With PET-OMat-S (machine-learned potential), we obtain for Ca6HfO8 (space group Fm-3m) a mean lattice thermal conductivity at 300 K of 5.824 W/(m K) and a mean lattice thermal conductivity at 300 K with a single isotope of each element of 5.866 W/(m K). With PET-OMAD-S+D3(BJ) (machine-learned potential), we obtain for trigonal CdHgS₂ (space group P3m1) (1/1 superlattice) a mean lattice thermal conductivity at 300 K of 1.550 W/(m K), a lattice thermal conductivity across the c axis at 300 K of 1.724 W/(m K), a lattice thermal conductivity along the c axis at 300 K of 1.203 W/(m K) and a mean lattice thermal conductivity at 300 K with a single isotope of each element of 1.567 W/(m K). With PET-OMat-S (machine-learned potential), we obtain for cubic Ge₅SiN₈ (space group F-43m) (biaxially strained by +1.5% in the (111) plane) a mean lattice thermal conductivity at 300 K of 25.78 W/(m K), a lattice thermal conductivity across the c axis at 300 K of 25.29 W/(m K), a lattice thermal conductivity along the c axis at 300 K of 26.75 W/(m K) and a mean lattice thermal conductivity at 300 K with a single isotope of each element of 27.00 W/(m K). Calculations on orthorhombic InVO₄ with PET-OMAD-S+D3(BJ) (machine-learned potential) yield a mean lattice thermal conductivity at 300 K of 10.37 W/(m K) and a mean lattice thermal conductivity at 300 K with a single isotope of each element of 10.38 W/(m K). Calculations on fluorite-type SrBr₂ with r2SCAN meta-GGA yield a mean lattice thermal conductivity at 300 K of 1.532 W/(m K) and a mean lattice thermal conductivity at 300 K with a single isotope of each element of 1.534 W/(m K). Calculations on trigonal GaAl₅P₆ (space group P3m1) with PET-OMat-S+D3(BJ) (machine-learned potential) yield a mean lattice thermal conductivity at 300 K of 46.62 W/(m K), a lattice thermal conductivity across the c axis at 300 K of 54.62 W/(m K), a lattice thermal conductivity along the c axis at 300 K of 30.61 W/(m K) and a mean lattice thermal conductivity at 300 K with a single isotope of each element of 47.27 W/(m K). With r2SCAN meta-GGA, we obtain for monoclinic Cu₂SnO₂ (space group C2/c) (remark: doubtful) a mean lattice thermal conductivity at 300 K of 2.581 W/(m K) and a mean lattice thermal conductivity at 300 K with a single isotope of each element of 2.600 W/(m K). With PET-OMat-S (machine-learned potential), we obtain for Al3NPAs (space group Imm2) (-1% uniaxial strain along [010]) a mean lattice thermal conductivity at 300 K of 22.04 W/(m K) and a mean lattice thermal conductivity at 300 K with a single isotope of each element of 22.04 W/(m K).